H₂ adsorbed on the Mo(110) surface with 2.3 preadsorbed acetylacetonate ligands per nm², 1.75 nm² cell, acac: acetylacetonate
functional: rev-vdW-DF2
remark: the layer has a lower arrangement that the search missed
net adsorbate charge (Bader partitioning of the electron density): -0.21 e
adsorption-induced work function shift Δφ: -0.07 eV
highest harmonic vibrational frequency of the adsorbate: 2247 cm⁻¹

monatomic iodine adsorbed on the (111) facet of Ir after adsorption of ethyl-Cp groups to an areal density of 1.9 nm⁻², periodic surface cell of 1.61 square nanometres
functional: rev-vdW-DF2
net adsorbate charge (Bader partitioning of the electron density): -0.09 e
adsorption-induced work function shift Δφ: 0.08 eV
highest harmonic vibrational frequency of the adsorbate: 104 cm⁻¹